Computed values

When interstitial-type O defect near the boundary of non-crystalline HfO$_{2}$ on non-crystalline In$_{2}$O$_{3}$ (in amorphous In$_{2}$O$_{3}$, 1.0 Å from interface 1, coordinated by 1 Hf and 2 In in charge state +2 and by 2 Hf and 2 In in charge state -2) is calculated with TASK (remark: one site in one model; a metastable level in HSE06; the glass itself may hold the carrier; the defect moves or rebonds away from this site; not converged with the cell's size; its depth differs with its charge; the same calculation in HSE06 missed its lab check), the Fermi level above the amorphous In$_{2}$O$_{3}$ VBM at which charge states 0 and -1 have equal formation energy is 1.07 eV and the Fermi level above the amorphous In$_{2}$O$_{3}$ VBM at which charge states -1 and -2 have equal formation energy is 0.52 eV.